Computed values

InSb [P3m1], Mo_In, 1 out of 18 / HSE06 / calculated maximum gap around the Fermi energy 0.375 eV / net spin magnetisation per cell 3 μ_B / maximum spin magnetic moment on a single atom 2.096 μ_B [experiment: undoped InSb (zincblende, F-43m): band gap 0.18 eV (298 K)]